Simulation summary

Task: estimate the r2SCAN+U result for Cu2NiO4 (C2/c).
Answer: mean on-site interatomic force constant (IFC) for Cu 405 N/m, mean on-site interatomic force constant (IFC) for Ni 125 N/m and mean on-site interatomic force constant (IFC) for O 233 N/m

Task: estimate the r²SCAN result for B2 strontium monosulfide.
Answer: mean on-site interatomic force constant (IFC) for Sr 61 N/m and mean on-site interatomic force constant (IFC) for S 66 N/m

Q: What does r²SCAN give for YPdAs (Pnma)?
A: The mean on-site interatomic force constant (IFC) for Y is 128 N/m, the mean on-site interatomic force constant (IFC) for Pd is 64 N/m and the mean on-site interatomic force constant (IFC) for As is 136 N/m.

Task: estimate the r²SCAN result for PdB2O4 (I-42d).
Answer: mean on-site interatomic force constant (IFC) for Pd 362 N/m, mean on-site interatomic force constant (IFC) for B 497 N/m and mean on-site interatomic force constant (IFC) for O 425 N/m

Task: estimate the r2SCAN+rVV10 result for MnPSe4 (C2/m).
Answer: mean on-site interatomic force constant (IFC) for Mn 196 N/m, mean on-site interatomic force constant (IFC) for P 130 N/m and mean on-site interatomic force constant (IFC) for Se 112 N/m

Q: What does r2SCAN+U give for CoRhF6 (P-1)?
A: The mean on-site interatomic force constant (IFC) for Co is 201 N/m, the mean on-site interatomic force constant (IFC) for Rh is 705 N/m and the mean on-site interatomic force constant (IFC) for F is 148 N/m.

Task: estimate the r2SCAN+rVV10 result for RbSnSe2S (P-1).
Answer: mean on-site interatomic force constant (IFC) for Rb 23 N/m, mean on-site interatomic force constant (IFC) for Sn 191 N/m, mean on-site interatomic force constant (IFC) for Se 102 N/m and mean on-site interatomic force constant (IFC) for S 111 N/m

Task: estimate the r2SCAN+rVV10 result for RhOF (Pmmn).
Answer: mean on-site interatomic force constant (IFC) for Rh 496 N/m, mean on-site interatomic force constant (IFC) for O 277 N/m and mean on-site interatomic force constant (IFC) for F 154 N/m

Task: estimate the r²SCAN result for Ca3TaN3 (Cmcm).
Answer: mean on-site interatomic force constant (IFC) for Ca 111 N/m, mean on-site interatomic force constant (IFC) for Ta 497 N/m and mean on-site interatomic force constant (IFC) for N 188 N/m

Task: estimate the r²SCAN result for Na2PdP2O7 (C2/c).
Answer: mean on-site interatomic force constant (IFC) for Na 57 N/m, mean on-site interatomic force constant (IFC) for Pd 338 N/m, mean on-site interatomic force constant (IFC) for P 999 N/m and mean on-site interatomic force constant (IFC) for O 363 N/m

Q: What does r²SCAN give for KLiYF5 (potassium lithium yttrium fluoride) (P21/c)?
A: The mean on-site interatomic force constant (IFC) for K is 52 N/m, the mean on-site interatomic force constant (IFC) for Li is 75 N/m, the mean on-site interatomic force constant (IFC) for Y is 278 N/m and the mean on-site interatomic force constant (IFC) for F is 95 N/m.

Q: What does r2SCAN+rVV10 give for GeBr2F10 (P21/c)?
A: The mean on-site interatomic force constant (IFC) for Ge is 577 N/m, the mean on-site interatomic force constant (IFC) for Br is 360 N/m and the mean on-site interatomic force constant (IFC) for F is 153 N/m.

Task: estimate the r2SCAN+U result for Ca2ScWO6 (P21/c).
Answer: mean on-site interatomic force constant (IFC) for Ca 118 N/m, mean on-site interatomic force constant (IFC) for Sc 262 N/m, mean on-site interatomic force constant (IFC) for W 551 N/m and mean on-site interatomic force constant (IFC) for O 191 N/m

Q: What does r²SCAN give for Ca2Ru3O8 (C2/m)?
A: The mean on-site interatomic force constant (IFC) for Ca is 126 N/m, the mean on-site interatomic force constant (IFC) for Ru is 457 N/m and the mean on-site interatomic force constant (IFC) for O is 201 N/m.

Task: estimate the r2SCAN+rVV10 result for Ba3BiN (P63/mmc).
Answer: mean on-site interatomic force constant (IFC) for Ba 64 N/m, mean on-site interatomic force constant (IFC) for Bi 41 N/m and mean on-site interatomic force constant (IFC) for N 80 N/m

Task: estimate the r²SCAN result for YCo(CN)6 (yttrium hexacyanocobaltate(III)) (P63/mmc).
Answer: mean on-site interatomic force constant (IFC) for Y 247 N/m, mean on-site interatomic force constant (IFC) for Co 616 N/m, mean on-site interatomic force constant (IFC) for C 761 N/m and mean on-site interatomic force constant (IFC) for N 671 N/m